Computed values

bare silicon (100) with p(2×2) dimer buckling, one impact of a neutral 50 eV Ar atom, incident along the normal, aimed at a point 0.1 Å from the middle of the widest gap between the top atoms, on a line that passes 2.00 Å from Si 1.4 Å below the top and 0.10 Å from Si 2.7 Å below the top, slab at 0 K, depths below the host's highest atom, negative above it / r2SCAN molecular dynamics (remark: one trajectory, not a mean) / slab kinetic energy at 26.6 fs: 12.55 eV / slab kinetic energy at 29.8 fs: 31.15 eV / slab kinetic energy at 177.4 fs: 5.56 eV / slab kinetic energy at 345.4 fs: 3.59 eV / slab kinetic energy at 495.4 fs: 2.72 eV / slab kinetic energy at 609.4 fs: 2.11 eV
adsorbate-free W(100), one impact of a neutral 8 eV He atom, incident along the normal, on a line that passes 1.63 Å from W at the top and 1.06 Å from W 1.5 Å below the top, slab at 0 K, depths below the host's highest atom, negative above it / r2SCAN molecular dynamics (remark: one trajectory, not a mean) / slab kinetic energy at 23.4 fs: 0.14 eV / slab kinetic energy at 26.6 fs: 0.31 eV / slab kinetic energy at 39.5 fs: 0.72 eV / slab kinetic energy at 48.3 fs: 0.70 eV / slab kinetic energy at 52 fs: 0.63 eV / slab kinetic energy at 59.2 fs: 0.47 eV
adsorbate-free Pt(111), one impact of a neutral 6.8 eV Xe atom, incident at 30° from the normal, on a line that passes 1.53 Å from Pt at the top and 1.72 Å from Pt at the top, slab at 0 K, depths below the host's highest atom, negative above it / r2SCAN molecular dynamics (remark: one trajectory, not a mean) / slab kinetic energy at 1.3 fs: 0.00 eV / slab kinetic energy at 24 fs: 0.00 eV / slab kinetic energy at 44.4 fs: 0.00 eV / slab kinetic energy at 65.1 fs: 0.01 eV / slab kinetic energy at 87.5 fs: 0.21 eV / slab kinetic energy at 92.8 fs: 0.44 eV
graphite(0001), one impact of a neutral 36 eV Ar atom, incident along the normal, aimed at a point 0.1 Å from the highest C atom, on a line that passes 0.10 Å from C at the top and 1.36 Å from C at the top, slab at 0 K, depths below the host's highest atom, negative above it / r2SCAN molecular dynamics (remark: one trajectory, not a mean) / slab kinetic energy at 1 fs: 0.00 eV / slab kinetic energy at 5.9 fs: 0.00 eV / slab kinetic energy at 10.9 fs: 0.05 eV / slab kinetic energy at 16.2 fs: 1.10 eV / slab kinetic energy at 21.7 fs: 7.54 eV / slab kinetic energy at 24.6 fs: 12.67 eV
fluorinated monoclinic HfO$_2$($\bar{1}$11) surface with 18.3 F atoms per nm², one impact of a neutral 25 eV Ar atom, incident along the normal, aimed at a point 0.1 Å from the highest Hf atom, on a line that passes 0.54 Å from F 1.8 Å above the top and 0.10 Å from Hf at the top, slab at 0 K, depths below the host's highest atom, negative above it / r2SCAN molecular dynamics (remark: one trajectory, not a mean) / slab kinetic energy at 1.2 fs: 0.00 eV / slab kinetic energy at 7.1 fs: 0.00 eV / slab kinetic energy at 13.1 fs: 0.07 eV / slab kinetic energy at 19.7 fs: 3.31 eV / slab kinetic energy at 21.4 fs: 5.48 eV / slab kinetic energy at 30.5 fs: 14.81 eV
adsorbate-free Cu(111), one impact of a neutral 75 eV Ar atom, incident along the normal, aimed at a point 0.1 Å from the highest Cu atom, on a line that passes 0.10 Å from Cu at the top and 1.36 Å from Cu 2.1 Å below the top, slab at 0 K, depths below the host's highest atom, negative above it / r2SCAN molecular dynamics (remark: the pseudopotentials make the closest collision's repulsion too high; one trajectory, not a mean) / slab kinetic energy at 124.7 fs: 16.08 eV / slab kinetic energy at 166.4 fs: 15.65 eV